* CaSn7 in No. 225: r²SCAN formation energy -0.03 eV/atom
* CaMoN2O in No. 1: HSE computed least direct gap 1.96 eV, computed band gap with spin-orbit coupling 1.88 eV
* La6InTe5 in C2/m: r²SCAN+rVV10 resistivity times mean free path along worst axis 26.1 ×10⁻¹⁶ Ω m²
* Al2Ir3Mo in No. 123: r²SCAN field gradient Vzz (Mo) 2.77 ×10²¹ V/m², field gradient's asymmetry (Mo) 0.00, quadrupole coupling size (Mo) 1.47 MHz, highest NQR line (Mo) 0.442 MHz, field gradient Vzz (Al) -0.17 ×10²¹ V/m², field gradient's asymmetry (Al) 0.00